Formula  Space group  System  Method  Result  experimental value
Pt4 Sn1  I4/m  -  r2SCAN  D_calc 18.45 g/cm³; E_coh per atom 5.39 eV/atom; Fermi-level density of states 0.632 per eV per atom  -
HfZnP2  P3m1  -  r2SCAN  D_calc 6.54 g/cm³; energy above the convex hull of competing phases 110 meV per atom; E_coh per atom 4.43 eV/atom; Fermi-level density of states 0.07 per eV per atom  -
N12 Rb3 Ti8  P3̄m1  -  r2SCAN  D_calc 4.48 g/cm³; energy above the convex hull of competing phases 50 meV per atom; E_coh per atom 5.60 eV/atom; Fermi-level density of states 0.29 per eV per atom  -
As1 Rh1 Se1  P2₁3  -  r2SCAN  D_calc 8.02 g/cm³; energy above the convex hull of competing phases 10 meV per atom; E_coh per atom 4.27 eV/atom  As1 Rh1 Se1 (pyrite-type derivative): density = 8.16 g/cm³ (298 K, X-ray density)
Ge1 Mg1 S2  R3̄m  -  r2SCAN  D_calc 3.51 g/cm³; energy above the convex hull of competing phases 172 meV per atom; E_coh per atom 3.72 eV/atom  -
Ga2 Ti1 Zn1  P4/mmm  -  BEEF-vdW  D_calc 6.75 g/cm³; energy above the convex hull of competing phases -3 meV per atom; Fermi-level density of states 0.31 per eV per atom  -
Al4 In1 Rh6 Sn1  Immm  -  r2SCAN  D_calc 9.13 g/cm³; energy above the convex hull of competing phases 34 meV per atom; E_coh per atom 5.30 eV/atom; Fermi-level density of states 0.25 per eV per atom  -
Pb13 S14 Tc1  R3̄  -  r2SCAN+rVV10  D_calc 7.53 g/cm³; energy above the convex hull of competing phases 81 meV per atom; E_coh per atom 3.78 eV/atom; Fermi-level density of states 0.21 per eV per atom  -
As8 Br1 In23 Mn1 Se23  Cm  -  r2SCAN+rVV10  D_calc 5.29 g/cm³; energy above the convex hull of competing phases 42 meV per atom; E_coh per atom 3.28 eV/atom; Fermi-level density of states 0.00 per eV per atom  -
BeS  Pc  -  r2SCAN  D_calc 2.23 g/cm³; E_coh per atom 4.52 eV/atom  BeS (F-43m): cohesive energy = 824 kJ/mol, or 4.27 eV per atom (heats of formation); BeS (cubic, F-43m): density = 2.36 g/cm³ (298 K)
Cu2 Mo1 O4  R3̄  -  r2SCAN+U  D_calc 4.77 g/cm³; energy above the convex hull of competing phases 85 meV per atom  -
H1 N36 Ta36  Pm  no spin  r2SCAN  D_calc 14.56 g/cm³; E_coh per atom 7.61 eV/atom; Fermi-level density of states 0.128 per eV per atom  -